Computed values

When Zr$_{Ti}$ in a-Ti$_{33.33}$O$_{66.67}$ (⟨…⟩ over sites) is calculated with r2SCAN (remark: the same calculation in HSE06 failed its lab check; a learned potential made the glass), the charge-state transition level (1+/0) referenced to the VBM is 0.29 eV and the charge-state transition level (0/1-) referenced to the VBM is 2.91 eV.

When Y$_{Al}$ in a-Al$_{28.57}$Mg$_{14.29}$O$_{57.14}$ (⟨…⟩ over sites) is calculated with HSE06 (remark: this method failed its lab check; a learned potential made the glass; often metastable), the charge-state transition level (0/1-) referenced to the VBM is 5.50 eV and the charge-state transition level (0/1-) under the CBM is -0.33 eV.

When C$_{O}$ in a-Zr$_{33.33}$O$_{66.67}$ (⟨…⟩ over sites) is calculated with HSE06 (remark: this method failed its lab check; a learned potential made the glass), the charge-state transition level (2+/0) referenced to the VBM is 3.14 eV, the charge-state transition level (2+/0) under the CBM is 2.07 eV, the charge-state transition level (0/2-) referenced to the VBM is 3.20 eV, the charge-state transition level (0/2-) under the CBM is 2.00 eV, the charge-state transition level (1+/2-) referenced to the VBM is 3.20 eV and the charge-state transition level (1+/2-) under the CBM is 2.01 eV.

We ran r2SCAN on Sr$_{Hf}$ in a-Hf$_{16.67}$Si$_{16.67}$O$_{66.67}$ (⟨…⟩ over sites) (remark: the same calculation in HSE06 failed its lab check; a learned potential made the glass) and found that its charge-state transition level (0/1-) referenced to the VBM is 1.05 eV, its charge-state transition level (1-/2-) referenced to the VBM is 0.96 eV and its charge-state transition level (0/2-) referenced to the VBM is 1.00 eV.

We ran r2SCAN on Be$_{Si}$ in a-Si$_{33.33}$O$_{66.67}$ (⟨…⟩ over sites) (remark: the same calculation in HSE06 failed its lab check; a learned potential made the glass) and found that its charge-state transition level (0/1-) referenced to the VBM is 1.73 eV and its charge-state transition level (1-/2-) referenced to the VBM is 3.16 eV.

We ran HSE06 on B$_{Al}$ in a-Al$_{40}$O$_{60}$ (⟨…⟩ over sites) (remark: this method failed its lab check; a learned potential made the glass; often metastable; the carrier often lies away from the defect) and found that its charge-state transition level (0/1-) referenced to the VBM is 5.93 eV and its charge-state transition level (0/1-) under the CBM is -0.47 eV.

When B$_{i}$ in a-Hf$_{18.18}$Si$_{18.18}$N$_{18.18}$O$_{45.45}$ (⟨…⟩ over sites) is calculated with r2SCAN (remark: the same calculation in HSE06 failed its lab check in oxides; a learned potential made the glass), the charge-state transition level (3+/2+) referenced to the VBM is 2.17 eV, the charge-state transition level (2+/1+) referenced to the VBM is 1.31 eV and the charge-state transition level (3+/1+) referenced to the VBM is 1.74 eV.

When a vanadium-for-tantalum substitution in a-Ta$_{28.57}$O$_{71.43}$ (⟨…⟩ over sites) is calculated with HSE06 (remark: this method failed its lab check; a learned potential made the glass), the charge-state transition level (1+/0) referenced to the VBM is 0.79 eV, the charge-state transition level (1+/0) under the CBM is 4.10 eV, the charge-state transition level (0/1-) referenced to the VBM is 2.48 eV, the charge-state transition level (0/1-) under the CBM is 2.40 eV, the charge-state transition level (1-/2-) referenced to the VBM is 3.29 eV and the charge-state transition level (1-/2-) under the CBM is 1.60 eV.

We ran r2SCAN on Cu$_{i}$ in a-Si$_{40}$N$_{40}$O$_{20}$ (⟨…⟩ over sites) (remark: the same calculation in HSE06 failed its lab check in oxides; a learned potential made the glass) and found that its charge-state transition level (2+/1+) referenced to the VBM is -0.22 eV, its charge-state transition level (1+/0) referenced to the VBM is 2.33 eV, its charge-state transition level (0/1-) referenced to the VBM is 2.09 eV and its charge-state transition level (1+/1-) referenced to the VBM is 2.21 eV.

We ran HSE06 on electrons trapped by the film itself in amorphous GeO2 (mean over sites) (remark: this method failed its lab check; a learned potential made the glass) and found that its charge-state transition level (1-/2-) referenced to the VBM is 4.56 eV, its charge-state transition level (1-/2-) under the CBM is 0.67 eV, its charge-state transition level (0/2-) referenced to the VBM is 5.08 eV and its charge-state transition level (0/2-) under the CBM is 0.15 eV.

When Al$_{i}$ in a-La$_{40}$O$_{60}$ (⟨…⟩ over sites) is calculated with r2SCAN (remark: the same calculation in HSE06 failed its lab check; a learned potential made the glass), the charge-state transition level (3+/2+) referenced to the VBM is 3.12 eV, the charge-state transition level (2+/1+) referenced to the VBM is 3.24 eV and the charge-state transition level (3+/1+) referenced to the VBM is 3.18 eV.

We ran HSE06 on Ga$_{Hf}$ in a-Hf$_{33.33}$O$_{66.67}$ (⟨…⟩ over sites) (remark: this method failed its lab check; a learned potential made the glass) and found that its charge-state transition level (1-/3-) referenced to the VBM is 4.52 eV and its charge-state transition level (1-/3-) under the CBM is 1.09 eV.